DFT results

- low-density amorphous structure of InGaZnO4 at 5.24 grams per cubic centimetre, O atom (bonded to 1 In, 1 Ga and 1 Zn; 2.68 Å from the defect) at an O vacancy holding two H (charge 0; as two H on metals; the missing O was bonded to 2 Ga and 2 Zn; nearest metals Ga at 1.8 Å, Zn at 2.1 Å, Ga at 2.7 Å, Zn at 2.7 Å and Zn at 3.6 Å): r²SCAN (remark: not checked against measurements; a learned potential made the glass; includes a lasting rearrangement of the glass; with the core hole its sign may differ) initial-state O 1s binding-energy shift (relative to its element's mean in the defect-free film) 0.21 eV, initial-state O 1s binding-energy shift (relative to the same atom without the defect) 0.13 eV
- amorphous In-Ga-Zn-O (In:Ga:Zn = 1:3:2), O atom (bonded to 2 Ga and 1 Zn; 3.96 Å from the defect) at an O vacancy (charge +2; the missing O was bonded to 1 In, 1 Ga and 2 Zn; nearest metals In at 2.4 Å, Zn at 2.5 Å, Zn at 2.8 Å, Ga at 3.0 Å and Ga at 3.3 Å): r²SCAN (remark: not checked against measurements; a learned potential made the glass; without the cell's charged background, about 0.2 eV higher per unit of positive charge; with the core hole its sign may differ) initial-state O 1s binding-energy shift (relative to its element's mean in the defect-free film) 0.54 eV, initial-state O 1s binding-energy shift (relative to the same atom without the defect) 0.01 eV
- amorphous In-Ga-Zn-O (In:Ga:Zn = 4:1:1), O atom (bonded to 3 In; 3.77 Å from the defect) at interstitial H (charge -1; as H on metal; nearest metals In at 1.9 Å, In at 2.1 Å, In at 2.9 Å, In at 3.0 Å and Zn at 3.4 Å): r²SCAN (remark: not checked against measurements; a learned potential made the glass; usually not the lowest form at this charge; without the cell's charged background, about 0.2 eV higher per unit of positive charge; with the core hole its sign may differ) initial-state O 1s binding-energy shift (relative to its element's mean in the defect-free film) -0.53 eV, initial-state O 1s binding-energy shift (relative to the same atom without the defect) 0.10 eV
- amorphous In-Ga-Zn-O (In:Ga:Zn = 3:2:1), O atom (bonded to 3 Ga; 2.39 Å from the defect) at an O vacancy holding one H (charge -1; as H on metal; the missing O was bonded to 2 In and 2 Ga; nearest metals In at 2.0 Å, In at 2.3 Å, Ga at 2.3 Å, Ga at 2.3 Å and In at 2.9 Å): r²SCAN (remark: not checked against measurements; a learned potential made the glass; it may ionize in a larger cell; metals trap two of the electrons, and in HSE06 such forms are almost never as stable as charge +1; without the cell's charged background, about 0.2 eV higher per unit of positive charge; with the core hole its sign may differ) initial-state O 1s binding-energy shift (relative to its element's mean in the defect-free film) 0.53 eV, initial-state O 1s binding-energy shift (relative to the same atom without the defect) 0.31 eV
- a-InGaO (In:Ga = 1:5), O atom (neighbours Ga at 1.87 Å (which has 4 O), Ga at 2.01 Å (5 O), Ga at 2.09 Å (5 O), In at 2.34 Å (6 O); 2.43 Å from the defect) at interstitial H (charge -1; as H on metal; nearest metals Ga at 1.7 Å, In at 2.3 Å, Ga at 2.5 Å, In at 2.8 Å and In at 3.1 Å): r²SCAN (remark: not checked against measurements; a learned potential made the glass; usually not the lowest form at this charge; without the cell's charged background, about 0.2 eV higher per unit of positive charge; with the core hole its sign may differ) initial-state O 1s binding-energy shift (relative to its element's mean in the defect-free film) -0.14 eV, initial-state O 1s binding-energy shift (relative to the same atom without the defect) -0.48 eV
- amorphous In-Ga-Zn-O (In:Ga:Zn = 4:2:3), O atom (bonded to 3 In and 1 Zn; 3.05 Å from the defect) at interstitial H (charge +1; as a hydroxyl; nearest metals Zn at 2.3 Å, In at 2.6 Å, In at 2.6 Å, Zn at 2.6 Å and In at 3.0 Å): r²SCAN (remark: not checked against measurements; a learned potential made the glass; the structure isn't a minimum in HSE06; includes a lasting rearrangement of the glass; without the cell's charged background, about 0.2 eV higher per unit of positive charge; with the core hole its sign may differ) initial-state O 1s binding-energy shift (relative to its element's mean in the defect-free film) -0.32 eV, initial-state O 1s binding-energy shift (relative to the same atom without the defect) 0.02 eV
- amorphous In-Ga-Zn-O (In:Ga:Zn = 5:1:6), O atom (bonded to 2 In and 1 Zn; 2.49 Å from the defect) at an O vacancy (charge +2; the missing O was bonded to 3 In; nearest metals In at 2.3 Å, In at 2.5 Å, In at 3.0 Å, In at 3.2 Å and In at 3.3 Å): r²SCAN (remark: not checked against measurements; a learned potential made the glass; includes a lasting rearrangement of the glass; without the cell's charged background, about 0.2 eV higher per unit of positive charge; with the core hole its sign may differ) initial-state O 1s binding-energy shift (relative to its element's mean in the defect-free film) 0.18 eV, initial-state O 1s binding-energy shift (relative to the same atom without the defect) 0.31 eV
- amorphous In-Zn oxide (In:Zn = 1:5), O atom (bonded to 4 Zn; to 5 Zn without the defect; 2.49 Å from the defect) at an O vacancy (charge +2; the missing O was bonded to 4 Zn; nearest metals Zn at 2.1 Å, Zn at 2.5 Å, Zn at 2.6 Å, Zn at 2.7 Å and Zn at 3.7 Å): r²SCAN (remark: not checked against measurements; a learned potential made the glass; includes a lasting rearrangement of the glass; without the cell's charged background, about 0.2 eV higher per unit of positive charge; with the core hole its sign may differ) initial-state O 1s binding-energy shift (relative to its element's mean in the defect-free film) 1.08 eV, initial-state O 1s binding-energy shift (relative to the same atom without the defect) 0.48 eV
- am-In2O3, O atom (bonded to 3 In; 3.48 Å from the defect) at interstitial H (charge +1; as a hydroxyl; nearest metals In at 2.7 Å, In at 2.7 Å, In at 2.8 Å, In at 3.1 Å and In at 3.3 Å): r²SCAN (remark: not checked against measurements; a learned potential made the glass; includes a lasting rearrangement of the glass; without the cell's charged background, about 0.2 eV higher per unit of positive charge; with the core hole its sign may differ) initial-state O 1s binding-energy shift (relative to its element's mean in the defect-free film) -0.31 eV, initial-state O 1s binding-energy shift (relative to the same atom without the defect) -0.30 eV
- amorphous In-Ga-Zn oxide (In:Ga:Zn = 5:1:3), O atom (bonded to 3 In and 1 Zn; 2.91 Å from the defect) at interstitial H (charge +1; as a hydroxyl; nearest metals In at 2.5 Å, In at 2.5 Å, In at 3.0 Å, In at 3.0 Å and In at 3.0 Å): r²SCAN (remark: not checked against measurements; a learned potential made the glass; without the cell's charged background, about 0.2 eV higher per unit of positive charge; with the core hole its sign may differ) initial-state O 1s binding-energy shift (relative to its element's mean in the defect-free film) 0.08 eV, initial-state O 1s binding-energy shift (relative to the same atom without the defect) -0.11 eV
- a-InZnO (In:Zn = 1:3), O atom (bonded to 2 In and 2 Zn; 3.42 Å from the defect) at an O vacancy (charge +2; the missing O was bonded to 2 In and 1 Zn; nearest metals In at 2.3 Å, Zn at 2.3 Å, In at 2.7 Å, Zn at 2.8 Å and Zn at 2.9 Å): r²SCAN (remark: not checked against measurements; a learned potential made the glass; without the cell's charged background, about 0.2 eV higher per unit of positive charge; with the core hole its sign may differ) initial-state O 1s binding-energy shift (relative to its element's mean in the defect-free film) 0.39 eV, initial-state O 1s binding-energy shift (relative to the same atom without the defect) 0.17 eV
- a-GaZnO (Ga:Zn = 1:5), O atom (bonded to 4 Zn; 3.21 Å from the defect) at an O vacancy (charge +2; the missing O was bonded to 4 Zn; nearest metals Zn at 2.4 Å, Zn at 2.5 Å, Zn at 2.5 Å, Zn at 2.7 Å and Zn at 3.6 Å): r²SCAN (remark: not checked against measurements; a learned potential made the glass; without the cell's charged background, about 0.2 eV higher per unit of positive charge; with the core hole its sign may differ) initial-state O 1s binding-energy shift (relative to its element's mean in the defect-free film) 0.40 eV, initial-state O 1s binding-energy shift (relative to the same atom without the defect) 0.43 eV
- amorphous In-Ga-Zn-O (In:Ga:Zn = 1:1:2), O atom (bonded to 1 In and 2 Ga; 2.96 Å from the defect) at interstitial H (charge -1; as a hydroxyl; nearest metals Zn at 2.4 Å, Zn at 2.5 Å, Zn at 2.6 Å, In at 2.8 Å and Zn at 3.1 Å): r²SCAN (remark: not checked against measurements; a learned potential made the glass; it may ionize in a larger cell; metals trap two of the electrons, and in HSE06 such forms are almost never as stable as charge +1; without the cell's charged background, about 0.2 eV higher per unit of positive charge; with the core hole its sign may differ) initial-state O 1s binding-energy shift (relative to its element's mean in the defect-free film) -0.30 eV, initial-state O 1s binding-energy shift (relative to the same atom without the defect) -0.22 eV
- amorphous In-Ga-Zn-O (In:Ga:Zn = 2:1:2), O atom (bonded to 1 In, 1 Ga and 2 Zn; 3.85 Å from the defect) at interstitial H (charge -1; as a hydroxyl; nearest metals Zn at 2.6 Å, In at 2.7 Å, In at 2.7 Å, In at 2.8 Å and Zn at 3.0 Å): r²SCAN (remark: not checked against measurements; a learned potential made the glass; metals trap two of the electrons, and in HSE06 such forms are almost never as stable as charge +1; includes a lasting rearrangement of the glass; without the cell's charged background, about 0.2 eV higher per unit of positive charge; with the core hole its sign may differ) initial-state O 1s binding-energy shift (relative to its element's mean in the defect-free film) 0.41 eV, initial-state O 1s binding-energy shift (relative to the same atom without the defect) 0.03 eV
- a-InGaO (In:Ga = 2:1), O atom (bonded to 1 In and 2 Ga; 3.52 Å from the defect) at interstitial H (charge +1; as a hydroxyl; nearest metals Ga at 2.5 Å, Ga at 2.6 Å, Ga at 2.6 Å, In at 2.8 Å and In at 2.9 Å): r²SCAN (remark: not checked against measurements; a learned potential made the glass; without the cell's charged background, about 0.2 eV higher per unit of positive charge; with the core hole its sign may differ) initial-state O 1s binding-energy shift (relative to its element's mean in the defect-free film) 0.10 eV, initial-state O 1s binding-energy shift (relative to the same atom without the defect) 0.10 eV
- amorphous In-Zn oxide (In:Zn = 5:1), O atom (neighbours Zn at 2.03 Å (which has 4 O), In at 2.15 Å (5 O), In at 2.28 Å (5 O), In at 2.32 Å (5 O); 2.6 Å from the defect) at an O vacancy (charge +2; the missing O was bonded to 4 In and 1 Zn; nearest metals Zn at 2.2 Å, In at 2.5 Å, In at 2.6 Å, In at 2.7 Å and In at 2.8 Å): r²SCAN (remark: not checked against measurements; a learned potential made the glass; without the cell's charged background, about 0.2 eV higher per unit of positive charge; with the core hole its sign may differ) initial-state O 1s binding-energy shift (relative to its element's mean in the defect-free film) 0.49 eV, initial-state O 1s binding-energy shift (relative to the same atom without the defect) 0.59 eV
- a-InGaO (In:Ga = 1:1), O atom (bonded to 2 In and 2 Ga; to 1 In and 2 Ga without the defect; 3.11 Å from the defect) at an O vacancy (charge +2; the missing O was bonded to 1 In and 3 Ga; nearest metals In at 2.0 Å, Ga at 2.3 Å, Ga at 2.5 Å, Ga at 2.6 Å and Ga at 2.9 Å): r²SCAN (remark: not checked against measurements; a learned potential made the glass; without the cell's charged background, about 0.2 eV higher per unit of positive charge; with the core hole its sign may differ) initial-state O 1s binding-energy shift (relative to its element's mean in the defect-free film) 0.37 eV, initial-state O 1s binding-energy shift (relative to the same atom without the defect) 0.17 eV
- amorphous In-Ga-Zn oxide (In:Ga:Zn = 3:1:2), O atom (bonded to 4 In; 2.70 Å from the defect) at interstitial H (charge -1; as a hydroxyl; nearest metals In at 2.3 Å, In at 2.4 Å, In at 2.4 Å, In at 2.8 Å and In at 2.9 Å): r²SCAN (remark: not checked against measurements; a learned potential made the glass; it may ionize in a larger cell; metals trap two of the electrons, and in HSE06 such forms are almost never as stable as charge +1; without the cell's charged background, about 0.2 eV higher per unit of positive charge; with the core hole its sign may differ) initial-state O 1s binding-energy shift (relative to its element's mean in the defect-free film) 0.30 eV, initial-state O 1s binding-energy shift (relative to the same atom without the defect) 0.18 eV
- amorphous In-Ga-Zn-O (In:Ga:Zn = 2:2:1), O atom (bonded to 1 In and 2 Ga; 3.89 Å from the defect) at interstitial H (charge +1; as a hydroxyl; nearest metals Ga at 2.4 Å, In at 2.5 Å, Ga at 2.7 Å, Ga at 2.8 Å and In at 3.2 Å): r²SCAN (remark: not checked against measurements; a learned potential made the glass; without the cell's charged background, about 0.2 eV higher per unit of positive charge; with the core hole its sign may differ) initial-state O 1s binding-energy shift (relative to its element's mean in the defect-free film) 0.08 eV, initial-state O 1s binding-energy shift (relative to the same atom without the defect) -0.08 eV
- amorphous In-Ga-Zn-O (In:Ga:Zn = 1:3:6), O atom (bonded to 1 In and 3 Zn; 3.13 Å from the defect) at an O vacancy holding two H (charge 0; as two H on metals; the missing O was bonded to 1 In, 1 Ga and 1 Zn; nearest metals Ga at 2.2 Å, Zn at 2.2 Å, In at 2.3 Å, Zn at 3.3 Å and Zn at 3.5 Å): r²SCAN (remark: not checked against measurements; a learned potential made the glass; with the core hole its sign may differ) initial-state O 1s binding-energy shift (relative to its element's mean in the defect-free film) 0.01 eV, initial-state O 1s binding-energy shift (relative to the same atom without the defect) 0.06 eV
- amorphous In-Ga-Zn-O (In:Ga:Zn = 1:1:4), O atom (bonded to 1 In, 1 Ga and 1 Zn; 3.04 Å from the defect) at an O vacancy (charge 0; the missing O was bonded to 1 In, 1 Ga and 1 Zn; nearest metals In at 1.1 Å, Zn at 1.8 Å, Ga at 2.9 Å, Zn at 3.1 Å and Zn at 3.3 Å): r²SCAN (remark: not checked against measurements; a learned potential made the glass; with the core hole its sign may differ) initial-state O 1s binding-energy shift (relative to its element's mean in the defect-free film) -0.47 eV, initial-state O 1s binding-energy shift (relative to the same atom without the defect) -0.14 eV
- amorphous In-Ga-Zn-O (In:Ga:Zn = 2:1:3), O atom (bonded to 1 In, 1 Ga and 1 Zn; 3.28 Å from the defect) at an O vacancy holding one H (charge +1; as H on metal; the missing O was bonded to 1 In and 2 Zn; nearest metals Zn at 2.0 Å, Zn at 2.2 Å, In at 2.5 Å, Zn at 3.0 Å and In at 3.1 Å): r²SCAN (remark: not checked against measurements; a learned potential made the glass; without the cell's charged background, about 0.2 eV higher per unit of positive charge; with the core hole its sign may differ) initial-state O 1s binding-energy shift (relative to its element's mean in the defect-free film) -0.63 eV, initial-state O 1s binding-energy shift (relative to the same atom without the defect) -0.40 eV
- a-GaZnO (Ga:Zn = 1:2), O atom (bonded to 1 Ga and 3 Zn; 2.98 Å from the defect) at an O vacancy holding one H (charge +1; as H on metal; the missing O was bonded to 2 Ga and 1 Zn; nearest metals Ga at 1.7 Å, Zn at 2.9 Å, Ga at 3.0 Å, Zn at 3.4 Å and Zn at 3.4 Å): r²SCAN (remark: not checked against measurements; a learned potential made the glass; without the cell's charged background, about 0.2 eV higher per unit of positive charge; with the core hole its sign may differ) initial-state O 1s binding-energy shift (relative to its element's mean in the defect-free film) 0.17 eV, initial-state O 1s binding-energy shift (relative to the same atom without the defect) -0.16 eV
- amorphous In-Ga-Zn-O (In:Ga:Zn = 3:1:1), O atom (bonded to 4 In; 2.84 Å from the defect) at interstitial H (charge -1; as H on metal; nearest metals In at 2.0 Å, In at 2.0 Å, In at 2.8 Å, In at 2.9 Å and In at 3.0 Å): r²SCAN (remark: not checked against measurements; a learned potential made the glass; usually not the lowest form at this charge; includes a lasting rearrangement of the glass; without the cell's charged background, about 0.2 eV higher per unit of positive charge; with the core hole its sign may differ) initial-state O 1s binding-energy shift (relative to its element's mean in the defect-free film) -0.17 eV, initial-state O 1s binding-energy shift (relative to the same atom without the defect) 0.04 eV